Calculated properties

Compound & Case & Method & Remark & Result \\
\hline
rhenium in place of an tantalum atom in amorphous TaN & average over sites & r²SCAN & a learned potential made the glass & Bader partial charge of rhenium 0.90 e; Bader atomic volume of Re 14.5 Å^3; m_Re 0.0 Bohr magnetons; distance from Re to its nearest neighbor 2.06 Å \\
bare monoclinic-phase HfO₂ (1̄11) substrate & C atom (bonded to 3 H and In; C-In 2.16 Å) of intact adsorbed InMe3, surface coverage 0.76 nm⁻² & PBEsol ΔSCF on r2SCAN+rVV10 geometries & not checked against measurements & C 1s core-level shift (CLS) referenced to C with 3 H and one In as bonded neighbors in the free TMIn molecule -0.78 eV \\